SCAN run on HfPdAuAl (F-43m, #216) finished: formation energy per atom = -0.84 eV per atom